[GGA-PBEsol] ScNbSi4 in I4/mmm, neutral C interstitial, 24-atom cell: density of states within about 0.4 eV of the Fermi level = 0.456 states/eV per atom
[DFT-LDA] PtAs (11-20) surface in P63/mmc, t_film = 7.8 Å (remark: doubtful): density of states within about 0.4 eV of the Fermi level = 0.377 states/eV per atom
[TPSS] WRbN2F in P4/mmm: density of states within about 0.4 eV of the Fermi level = 0.337 states/eV per atom
[GGA-PBE] rutile RuO2, neutral interstitial F, 24-atom supercell: density of states within about 0.4 eV of the Fermi level = 0.637 states/eV per atom
[GGA-PBE] InMg5 in P-62m, neutral Mg vacancy defect (next to 3 In and 9 Mg), 36-atom supercell: density of states within about 0.4 eV of the Fermi level = 0.335 states/eV per atom
[WC] InGaNAs in Pmm2, under -2% of biaxial strain in the (100) plane (on the ordered crystal's own axes): density of states within about 0.4 eV of the Fermi level = 0.175 states/eV per atom
[DFT-LDA] WSn3O8 in Immm: density of states within about 0.4 eV of the Fermi level = 0.261 states/eV per atom
[DFT-LDA] Ge5C in I-4m2, Ga on the C site, 1 in every 5 substituted: density of states within about 0.4 eV of the Fermi level = 0.142 states/eV per atom